Simulation summary

## monoclinic Ga₂S₃
DFT (r2SCAN) results
frequency of the highest optical mode at Γ with LO–TO splitting: 431 cm-1
experiment: Ga2S3 (γ, F-43m): zone-centre LO phonon = 10.8 THz (298 K, infrared reflectivity)

## rock-salt RbBr (Fm-3m)
hybrid DFT (HSE06) results
frequency of the highest optical mode at Γ with LO–TO splitting: 120 cm-1
ω_LO(q → 0): 120 cm-1
experiment: zone-centre LO phonon = 3.804 THz, or 126.9 cm⁻¹

## zircon-type HoPO₄
PBEsol, harmonic, on the crystal relaxed again in that results
frequency of the highest optical mode at Γ with LO–TO splitting: 1164 cm-1

## KYbW₂O₈ (C2/c, monoclinic)
DFT (LDA) results
remark: the same as without the splitting, since it is a metal in LDA
frequency of the highest optical mode at Γ with LO–TO splitting: 927 cm-1

## K₃GdF₆ (P2₁/c, monoclinic)
PBEsol, harmonic, on the crystal relaxed again in that results
frequency of the highest optical mode at Γ with LO–TO splitting: 453 cm-1

## scheelite-type CaMoO₄
DFT (PBE) results
frequency of the highest optical mode at Γ with LO–TO splitting: 883 cm-1

## alpha-Sn
AM05 results
remark: the same as without the splitting, since it has no polar mode
frequency of the highest optical mode at Γ with LO–TO splitting: 179 cm-1
experiment: zone-centre LO phonon = 6 THz, or 200 cm⁻¹ (α (diamond type))

## rock salt RbCl (Fm3̄m, cubic)
r²SCAN+rVV10 results
frequency of the highest optical mode at Γ with LO–TO splitting: 178 cm-1
ω_LO(q → 0): 178 cm-1
experiment: zone-centre LO phonon = 173 cm⁻¹ (NaCl structure, 80 K, inelastic neutron scattering)